## bare AlN(10-10), ordered monolayer of the carboxylic acid C13H23F3O2 (R-COOH → RCOO* + H*, R = 12,12,12-trifluorododecyl, H* on a surface anion), 4.32 molecules per nm², 2 per cell
r2SCAN+rVV10 on rev-vdW-DF2 geometries results
remark: not checked against measurements
average reaction energy per adsorbate (uncoated surface and gas as reference, negative = favourable): -5.15 eV

## pristine Ta(110), ordered monolayer of the alkyne C20H38 (R-C≡CH → RCC* + ½ H2, R = octadecyl), areal density 5.21 nm⁻², 2-molecule supercell
rev-vdW-DF2 results
remark: not checked against measurements
average reaction energy per adsorbate (uncoated surface and gas as reference, negative = favourable): -5.30 eV
grafting energy per unit area from the vapour onto the ungrafted surface (negative = favourable): -27.6 eV/nm²
surface work function prior to functionalisation: 5.01 eV